Simulation summary

- YTiCdSi2 [P3m1, trigonal]: r2SCAN (remark: doubtful: it includes the strain energy of another functional's geometry) mixing energy relative to YTi2Si2 and YCd2Si2 in the P-3m1 structure -18.93 meV/atom